Calculated properties

PET-MAD-S 1.6 (machine-learned potential) predicts that AsP2SbSn2Zn2 in No. 1 has a lowest zone-center optical phonon frequency (negative if imaginary) of 70.11 cm-1. PET-OMAD-S+D3(BJ) (machine-learned potential) predicts that CF4 in No. 15 (under an applied pressure of 2 GPa) has a lowest zone-center optical phonon frequency (negative if imaginary) of 51.60 cm-1. PBEsol gives Cl6IrMgRb in No. 149 a lowest zone-center optical phonon frequency (negative if imaginary) of 55.62 cm-1, a ⟨ε_∞⟩ of 3.060, an absorption edge at α = 10 μm⁻¹ of 4.062 eV, an optical reflectivity at a wavelength of 589 nm of 12.20 %, a 589 nm refractive index of 2.074 and an extinction coefficient at 589 nm of 0.007. PET-OMat-S (machine-learned potential) gives WPtNi6 in P4/mmm a lowest zone-center optical phonon frequency (negative if imaginary) of 102.1 cm-1. PET-OMat-S (machine-learned potential) predicts that MgCoPt2B in P4/mmm has a lowest zone-center optical phonon frequency (negative if imaginary) of 57.24 cm-1. HSE06 gives Ge3Pd4Sr2Zn in No. 115 a lowest zone-center optical phonon frequency (negative if imaginary) of 51.06 cm-1. PET-OMat-S+D3(BJ) (machine-learned potential) predicts that BaI4V in No. 10 has a lowest zone-center optical phonon frequency (negative if imaginary) of 44.13 cm-1. SevenNet-l3i5 (machine-learned potential) gives Co2NiPt in No. 38 a lowest zone-center optical phonon frequency (negative if imaginary) of 45.30 cm-1. HSE12s gives Pb3Pt2 in No. 164 a lowest zone-center optical phonon frequency (negative if imaginary) of 45.92 cm-1. PBEsol predicts that CrFe4V5 in No. 123 (remark: doubtful) has a lowest zone-center optical phonon frequency (negative if imaginary) of 71.71 cm-1. PET-OMat-S (machine-learned potential) predicts that C3InN6Sc in No. 8 has a lowest zone-center optical phonon frequency (negative if imaginary) of 66.57 cm-1. PBEsol gives Hf3Pt in No. 63 a lowest zone-center optical phonon frequency (negative if imaginary) of 49.21 cm-1.